Computed values

* H in place of one Si atom 3.4 Å below the Si/Ti-terminated TiSi(210) surface, axes b < c < a, H sits at the side of the vacancy, whose formation is included: rev-vdW-DF2 (remark: this method missed its lab check on pure metals) substitution energy (H taken from gaseous ½ H2, Si returned to solid Si) 1.79 eV, segregation energy (from the like site 5.0 Å deep, negative if this site is favored) -0.05 eV
* Pd substituting for one Si atom in the outermost atomic layer of Si-terminated IrSi(011), axes b < a < c: BEEF-vdW on rescaled rev-vdW-DF2 geometries (remark: the same calculation in rev-vdW-DF2 missed its lab check on pure metals) substitution energy (Pd taken from solid Pd, Si returned to solid Si) 1.65 eV